First-principles data

crystal	symmetry	functional	result
Rb2UO2F4	C2/m	r²SCAN	mean net atomic charge of Rb from Bader analysis 0.92 e; mean net atomic charge of U from Bader analysis 3.13 e; mean net atomic charge of O from Bader analysis -0.98 e; mean net atomic charge of F from Bader analysis -0.75 e
intermetallic BaIn4Ga	Cmcm	r²SCAN	mean net atomic charge of Ba from Bader analysis 1.18 e; mean net atomic charge of In from Bader analysis -0.19 e; mean net atomic charge of Ga from Bader analysis -0.43 e
HfMnSb2	P-3m1	r²SCAN	mean net atomic charge of Hf from Bader analysis 1.51 e; mean net atomic charge of Mn from Bader analysis 0.72 e; mean net atomic charge of Sb from Bader analysis -1.12 e
Sn3SbSe6	P21/m	r2SCAN+rVV10	mean net atomic charge of Sn from Bader analysis 1.11 e; mean net atomic charge of Sb from Bader analysis 1.03 e; mean net atomic charge of Se from Bader analysis -0.73 e
C18H14MnN8O4	P-1	r2SCAN+rVV10	mean net atomic charge of Mn from Bader analysis 1.62 e; mean net atomic charge of C from Bader analysis 0.61 e; mean net atomic charge of O from Bader analysis -1.20 e; mean net atomic charge of N from Bader analysis -1.35 e; mean net atomic charge of H from Bader analysis 0.22 e
thallium silver uranium sulfide (Tl3AgU2S6)	C2/m	r2SCAN+rVV10	mean net atomic charge of Tl from Bader analysis 0.60 e; mean net atomic charge of Ag from Bader analysis 0.49 e; mean net atomic charge of U from Bader analysis 2.07 e; mean net atomic charge of S from Bader analysis -1.07 e
LiCuNpO4	Imma	r2SCAN+U	mean net atomic charge of Li from Bader analysis 0.91 e; mean net atomic charge of Cu from Bader analysis 0.77 e; mean net atomic charge of Np from Bader analysis 2.76 e; mean net atomic charge of O from Bader analysis -1.11 e
Ba4PdAg3	Pmm2	r²SCAN	mean net atomic charge of Ba from Bader analysis 1.12 e; mean net atomic charge of Pd from Bader analysis -1.31 e; mean net atomic charge of Ag from Bader analysis -1.06 e
yttrium iridium gallium silicide (Y2Ir3GaSi4)	P-4m2	r²SCAN	mean net atomic charge of Y from Bader analysis 1.79 e; mean net atomic charge of Ir from Bader analysis -2.29 e; mean net atomic charge of Ga from Bader analysis 0.19 e; mean net atomic charge of Si from Bader analysis 0.77 e
magnesium iridium boride (MgIr3B)	P-62m	r²SCAN	mean net atomic charge of Mg from Bader analysis 1.65 e; mean net atomic charge of Ir from Bader analysis -0.61 e; mean net atomic charge of B from Bader analysis 0.18 e
La2Pd5Sn3	Ibam	r²SCAN	mean net atomic charge of La from Bader analysis 1.64 e; mean net atomic charge of Pd from Bader analysis -0.78 e; mean net atomic charge of Sn from Bader analysis 0.21 e
KHo(CO3)2	C2/c	r²SCAN	mean net atomic charge of K from Bader analysis 0.89 e; mean net atomic charge of Ho from Bader analysis 2.32 e; mean net atomic charge of C from Bader analysis 2.37 e; mean net atomic charge of O from Bader analysis -1.32 e
In3AsO7	C2221	r²SCAN	mean net atomic charge of In from Bader analysis 2.01 e; mean net atomic charge of As from Bader analysis 2.92 e; mean net atomic charge of O from Bader analysis -1.28 e
intermetallic HfCuZn2	Cmcm	r²SCAN	mean net atomic charge of Hf from Bader analysis 1.43 e; mean net atomic charge of Cu from Bader analysis -0.74 e; mean net atomic charge of Zn from Bader analysis -0.34 e
Sc5Ag	Cm	r²SCAN	mean net atomic charge of Ag from Bader analysis -2.10 e
lanthanum titanium nitride (La4TiN5)	I4	r²SCAN	mean net atomic charge of La from Bader analysis 1.72 e; mean net atomic charge of Ti from Bader analysis 1.93 e; mean net atomic charge of N from Bader analysis -1.76 e
potassium copper magnesium fluoride (K4Cu3MgF12)	Cmmm	r2SCAN+U	mean net atomic charge of K from Bader analysis 0.89 e; mean net atomic charge of Cu from Bader analysis 1.46 e; mean net atomic charge of Mg from Bader analysis 1.79 e; mean net atomic charge of F from Bader analysis -0.81 e
intermetallic HfAuGa	F-43m	r²SCAN	mean net atomic charge of Hf from Bader analysis 1.83 e; mean net atomic charge of Au from Bader analysis -1.90 e; mean net atomic charge of Ga from Bader analysis 0.07 e
C15H10N2OS	P-1	r2SCAN+rVV10	mean net atomic charge of C from Bader analysis 0.17 e; mean net atomic charge of H from Bader analysis 0.07 e; mean net atomic charge of O from Bader analysis -1.15 e; mean net atomic charge of N from Bader analysis -1.22 e; mean net atomic charge of S from Bader analysis 0.34 e
CsFe2GeI8	P1	r2SCAN+U+rVV10	mean net atomic charge of Cs from Bader analysis 0.85 e; mean net atomic charge of Fe from Bader analysis 1.09 e; mean net atomic charge of Ge from Bader analysis 0.77 e; mean net atomic charge of I from Bader analysis -0.47 e
Ba2CaCuGa2F14	C2/c	r2SCAN+U	mean net atomic charge of Ba from Bader analysis 1.77 e; mean net atomic charge of Ca from Bader analysis 1.71 e; mean net atomic charge of Cu from Bader analysis 1.46 e; mean net atomic charge of Ga from Bader analysis 2.19 e; mean net atomic charge of F from Bader analysis -0.79 e
intermetallic Ba5Au3	I4/mcm	r²SCAN	mean net atomic charge of Ba from Bader analysis 0.98 e; mean net atomic charge of Au from Bader analysis -1.61 e
Hf2NiPtCu2Al2	P-4m2	r²SCAN	mean net atomic charge of Hf from Bader analysis 1.60 e; mean net atomic charge of Ni from Bader analysis -1.55 e; mean net atomic charge of Pt from Bader analysis -2.56 e; mean net atomic charge of Cu from Bader analysis -0.82 e; mean net atomic charge of Al from Bader analysis 1.27 e
BaGeMoO5	C2/c	r2SCAN+U	mean net atomic charge of Ba from Bader analysis 1.63 e; mean net atomic charge of Ge from Bader analysis 2.44 e; mean net atomic charge of Mo from Bader analysis 2.38 e; mean net atomic charge of O from Bader analysis -1.29 e
CuCoF7	Imma	r2SCAN+U	mean net atomic charge of Cu from Bader analysis 1.79 e; mean net atomic charge of Co from Bader analysis 2.07 e; mean net atomic charge of F from Bader analysis -0.55 e
Ba(OH)Cl·4H2O	P-1	r2SCAN+rVV10	mean net atomic charge of Ba from Bader analysis 1.69 e; mean net atomic charge of O from Bader analysis -1.28 e; mean net atomic charge of H from Bader analysis 0.61 e; mean net atomic charge of Cl from Bader analysis -0.78 e
intermetallic Fe5Rh	C2/m	r²SCAN	mean net atomic charge of Fe from Bader analysis 0.16 e; mean net atomic charge of Rh from Bader analysis -0.78 e
K3TlMn2Br9	P-3m1	r2SCAN+U+rVV10	mean net atomic charge of K from Bader analysis 0.90 e; mean net atomic charge of Tl from Bader analysis 0.87 e; mean net atomic charge of Mn from Bader analysis 1.36 e; mean net atomic charge of Br from Bader analysis -0.70 e
LiB6C	Amm2	r²SCAN	mean net atomic charge of Li from Bader analysis 0.87 e; mean net atomic charge of B from Bader analysis 0.09 e; mean net atomic charge of C from Bader analysis -1.39 e
sodium lithium gadolinium iodide (Na2LiGdI6)	C2	r2SCAN+rVV10	mean net atomic charge of Na from Bader analysis 0.86 e; mean net atomic charge of Li from Bader analysis 0.91 e; mean net atomic charge of Gd from Bader analysis 1.89 e; mean net atomic charge of I from Bader analysis -0.76 e
intermetallic ScPdZnGa	F-43m	r²SCAN	mean net atomic charge of Sc from Bader analysis 1.52 e; mean net atomic charge of Pd from Bader analysis -1.16 e; mean net atomic charge of Zn from Bader analysis -0.27 e; mean net atomic charge of Ga from Bader analysis -0.09 e
C32H30CoN2O10	P-1	r2SCAN+rVV10	mean net atomic charge of N from Bader analysis -1.33 e; mean net atomic charge of H from Bader analysis 0.15 e; mean net atomic charge of Co from Bader analysis 1.42 e; mean net atomic charge of C from Bader analysis 0.28 e; mean net atomic charge of O from Bader analysis -1.23 e